First-principles data

Compound & Symmetry & Case & Method & Remark & Result \\
\hline
Ag4Lu & No. 87 & r²SCAN geometry & HSE06 & - & ballistic conductance per unit area across the (001) plane 0.473 ×10¹⁵ S/m²; ballistic conductance per unit area across the (100) plane 0.441 ×10¹⁵ S/m²; ballistic conductance per unit area across the (110) plane 0.462 ×10¹⁵ S/m²; ballistic conductance per unit area across the (101) plane 0.497 ×10¹⁵ S/m²; ballistic conductance per unit area across the (111) plane 0.507 ×10¹⁵ S/m² \\
C15 Mo2Hf & - & - & HSE06 & not checked against measurements & ballistic conductance per unit area across the (001) plane 0.576 ×10¹⁵ S/m²; ballistic conductance per unit area across the (110) plane 0.582 ×10¹⁵ S/m²; ballistic conductance per unit area across the (111) plane 0.572 ×10¹⁵ S/m²; ballistic conductance per area, mean over all planes 0.581 ×10¹⁵ S/m² \\